{"compound": "CuAu-I ordered InGaAs2", "space_group": "P-4m2", "system": "vacancy of As, In and Ga in alternate (001) planes (the real alloy is mostly random), charge +1", "method": "r²SCAN", "remark": "such values missed their lab check; one k-point can split like atoms by about 0.3 eV", "initial-state As 3d BE shift vs. the perfect crystal (avg. of 2 atoms, 3.9 Å from defect center) [eV]": 0.32, "initial-state As 3d BE shift vs. the perfect crystal (avg. of 4 atoms, 4.0 Å from defect center) [eV]": 0.40, "arsenic 3d initial-state chemical shift in binding energy, referenced to the perfect lattice and averaged over the 4 atoms in the lower-valued of 2 distinct sets lying 4.3 Å from the centre of the defect [eV]": 0.07, "mean As 3d BE shift vs. defect-free bulk in the initial-state approximation (2 atoms 4.3 Å from the defect centre, higher-valued of 2 groups at this distance) [eV]": 0.29}
{"compound": "GaAs", "system": "Sb_Ga center, charge 0", "method": "r²SCAN", "remark": "such values missed their lab check; one k-point can split like atoms by about 0.3 eV", "arsenic 3d initial-state chemical shift in binding energy, referenced to the perfect lattice and averaged over the 3 atoms in the lower-valued of 2 distinct sets lying 2.7 Å from the centre of the defect [eV]": -0.14, "initial-state chemical shift of the arsenic 3d binding energy, referenced to the perfect lattice, for the atom with the higher value of 2 distinct kinds lying 2.7 Å from the centre of the defect [eV]": 0.34}